O interstitial at the a-SiO2/a-InGaZnO4 interface, structural model 2, a-SiO2 side, 1.1 Å from interface 2, nearest neighbors 1 In and 1 O (q = +1), 3 In (q = -2) | HSE06 (remark: one site in one model; the defect moves or rebonds away from this site; this method missed its lab check) | isotropic O-17 hyperfine coupling of the atom with the most spin (charge state -1) -42.1 MHz
interstitial oxygen near the interface between amorphous Hf0.5Zr0.5O2 and the underlying amorphous SiO2, 5.8 Å inside a-Hf0.5Zr0.5O2 from interface 2, coordinated by 2 O (q = +2) or by 1 Hf and 2 Zr (q = -2) | HSE06 (remark: one site in one model; its depth differs with its charge; this method missed its lab check) | isotropic O-17 hyperfine coupling of the atom with the most spin (charge state +1) -55.4 MHz
O interstitial near the SiO2/4H-SiC(11-20) interface, 3.5 Å deep in a-SiO2 from interface 1, 1 O + 1 Si bonded in charge state +1, 2 Si bonded in charge state -2 | HSE06 (remark: one site in one model; this method missed its lab check) | isotropic O-17 hyperfine coupling of the atom with the most spin (charge state +1) -48.5 MHz
aluminum substituting for indium near the interface of amorphous Al2O3 on amorphous In3GaZn2O8, at a depth of 0.1 Å in amorphous Al2O3 from interface 1, 5-fold coordinated by O | HSE06 (remark: one site in one model; this method missed its lab check) | isotropic O-17 hyperfine coupling of the atom with the most spin (charge state +1) -46.8 MHz